TiN(111) surface with 1 ML of NH at the lattice positions of the next N layer, reaction N-H* + Hf(OtBu)4 → N-Hf(OtBu)3* + tBuOH (Hf(OtBu)4 = tetrakis(tert-butoxo)hafnium), 1.47 nm² cell / rev-vdW-DF2//r²SCAN+rVV10 (remark: not checked against measurements) / reaction energy between isolated reactants and isolated products: -0.37 eV
bare Cu(111), reaction Ru(EtCp)2 → Ru(EtCp)* + EtCp* (Ru(EtCp)2 = bis(ethylcyclopentadienyl)ruthenium) at a full inhibitor layer of butanoic acid (bound by nPrCOOH → C4H7O2* + ½ H2; 6.1 per nm²), less one molecule per cell,, 1.48 nm² cell, gas at 10 Pa / transition-state theory on r²SCAN+rVV10 (remark: not checked against measurements; a surface atom is drawn up, over an unknown barrier; from a constrained structure, not a true saddle; the inhibitors move aside, over an unknown barrier; with estimated vibrations) / log10 of the prefactor of the reaction from the adsorbed state in s⁻¹ at 250 °C: 13.9 / log10 of the forward rate constant from the adsorbed state (s⁻¹) at 250 °C: -29.8
disordered RuO2 on Ru(0001) with an OH density of 3.8 nm⁻² (ruthenium native-oxide model), tricarbonyl(trimethylenemethane)ruthenium adsorbed on a full inhibitor layer of butylphosphonic acid (bound by BuPO3H2 + OH* → PC4H10O3* + H2O; 3.8 per nm²), 1.57 nm² cell / transition-state theory on rev-vdW-DF2//r²SCAN+rVV10 (remark: not checked against measurements; its electronic state is in doubt; one patch of a glass that a learned potential made; with estimated vibrations) / Arrhenius activation energy of molecular desorption at 250 °C: 0.47 eV / base-10 logarithm of the rate constant for desorption of the intact molecule in s⁻¹ at 150 °C: 11.9 / base-10 logarithm of the rate constant for desorption of the intact molecule in s⁻¹ at 250 °C: 13.0
Ge(100)-(2×1), with one H on each dimer atom, reaction Ge-H* + MoO2Cl2 → Ge-MoO2Cl* + HCl, 1.28 nm² cell / HSE06-D3(BJ)//r²SCAN+rVV10 (remark: not checked against measurements) / reaction energy before product desorption, relative to the separated reactants: -0.15 eV / reaction energy between isolated reactants and isolated products: 0.10 eV / byproduct desorption energy, E_des: 0.25 eV
a-HfO2 with 6.7 F/nm², reaction HfCp(NMe2)3 → Hf(C5H5)(NMe2)2* + NMe2* (HfCp(NMe2)3 = (cyclopentadienyl)tris(dimethylamido)hafnium), 1.19 nm² cell, gas at 10 Pa / transition-state theory on rev-vdW-DF2//r²SCAN+rVV10 (remark: this method missed its lab check on sticking probabilities; a higher saddle may lie on the way; no saddle was found; one patch of a glass that a learned potential made; the slab has a lower form) / lg(rf / s⁻¹) per site, reverse reaction excluded, T = 250 °C: 4.1
amorphous MoO3 with 4.1 OH per nm² (a model of molybdenum's native oxide), carrying the product of O-H* + MoOF4 → O-MoOF3* + HF, reaction MoOF3* + H2 → MoHOF2* + HF, 1.46 nm² cell / rev-vdW-DF2//r²SCAN+rVV10 (remark: not checked against measurements; from a constrained structure, not a true saddle; one patch of a glass that a learned potential made; the precursor's own reaction is doubtful) / apparent activation energy relative to the separated reactants: 1.35 eV
W (110), bare, reaction HfI4 → HfI3* + I* at a full inhibitor layer of butanethiol (bound by BuSH → C4H9S* + ½ H2; 6.1 per nm²), less one molecule per cell,, 1.48 nm² cell, gas at 10 Pa / transition-state theory on optB88-vdW//r²SCAN+rVV10 (remark: not checked against measurements; from a constrained structure, not a true saddle; the inhibitors move aside, over an unknown barrier; the reference layer relaxed to a lower form; the top may be a constrained point on the way into the layer; with estimated vibrations) / Arrhenius activation energy for reaction from the adsorbed state (250 °C): 2.23 eV / log10 of the forward rate constant from the adsorbed state (s⁻¹) at 250 °C: -9.0 / log10 of the rate constant of the reverse reaction in s⁻¹ at 250 °C: 4.4 / lg(rf / s⁻¹) per site, reverse reaction excluded, T = 250 °C: -16.9
wz-CoO(0001) with 5.7 bridging OH nm⁻², as a model of the native oxide on cobalt, reaction Mo(cht)(CO)3 → Mo(cht)(CO)2* + CO (Mo(cht)(CO)3 = tricarbonyl(cycloheptatriene)molybdenum), 1.40 nm² cell, gas at 10 Pa / transition-state theory on optB88-vdW//r²SCAN+rVV10 (remark: r2SCAN+rVV10 missed its lab check on sticking probabilities; an approximate top, which may be no true saddle; includes a rearrangement of the surface; the adsorbed molecule has a nearly broken bond; the saddle may be that of another motion; this method nearly closes the oxide's gap) / log10 of the net rate per site in s⁻¹ at 150 °C, ignoring competing reactions: -5.2 / log10 of the net rate per site in s⁻¹ at 250 °C, ignoring competing reactions: -2.0 / log10 of the net rate per site in s⁻¹ at 350 °C, ignoring competing reactions: -1.5 / log10 of the net rate per site in s⁻¹ at 450 °C, ignoring competing reactions: -1.2
methylated amorphous SiO2 (a model of SiOCH), with 2.8 Si-CH3 and 1.4 OH per nm², hydridodimethylaluminium adsorbed on a full inhibitor layer of (dimethylamino)trimethylsilane (bound by SiMe3(NMe2) + H* → SiC3H9* + C2H7N; 0.7 per nm²), 1.45 nm² cell / transition-state theory on ωB97M-V//r²SCAN+rVV10 (remark: not checked against measurements; one patch of a glass that a learned potential made; the slab may have a lower form; with estimated vibrations) / Arrhenius activation energy of molecular desorption at 250 °C: 0.86 eV / base-10 logarithm of the rate constant for desorption of the intact molecule in s⁻¹ at 150 °C: 8.7 / base-10 logarithm of the rate constant for desorption of the intact molecule in s⁻¹ at 250 °C: 10.7 / base-10 logarithm of the rate constant for desorption of the intact molecule in s⁻¹ at 350 °C: 12.0
Mo (110), bare, reaction MoF6 → MoF4* + F* + F* at a full inhibitor layer of butanethiol (bound by BuSH → C4H9S* + ½ H2; 5.9 per nm²), less one molecule per cell,, 1.54 nm² cell / optB88-vdW//r²SCAN+rVV10 (remark: not checked against measurements; from a constrained structure, not a true saddle; the inhibitors move aside, over an unknown barrier) / apparent activation energy relative to the separated reactants: -2.41 eV
(0001) face of beta-Si3N4 carrying 6.0 silicon-hydrogen bonds and 6.0 NH groups per square nanometre, reaction Si-H* + RuCp2 → Si-Ru(C5H5)* + CpH (RuCp2 = bis(cyclopentadienyl)ruthenium), 1.50 nm² cell / r²SCAN+rVV10 (remark: not checked against measurements) / reaction energy before product desorption, relative to the separated reactants: 1.52 eV / reaction energy between isolated reactants and isolated products: 2.04 eV / byproduct desorption energy, E_des: 0.52 eV
a-Ta2O5 (4.7 OH/nm²), reaction O-H* + Ru(cymene)(chd) → O-Ru(cymene)(chd·H)* (Ru(cymene)(chd) = (1,3-cyclohexadiene)(p-cymene)ruthenium), 1.27 nm² cell, gas at 10 Pa / transition-state theory on ωB97M-V//r²SCAN+rVV10 (remark: r2SCAN+rVV10 missed its lab check on sticking probabilities; a lower path may exist; one patch of a glass that a learned potential made; other bonds change too; the product can fall back, so it assumes a further step that takes 1 s; the slab has a lower form) / log10 of the net rate per site in s⁻¹ at 150 °C, ignoring competing reactions: -7.4 / log10 of the net rate per site in s⁻¹ at 250 °C, ignoring competing reactions: -6.9 / log10 of the net rate per site in s⁻¹ at 350 °C, ignoring competing reactions: -8.4 / log10 of the net rate per site in s⁻¹ at 450 °C, ignoring competing reactions: -9.6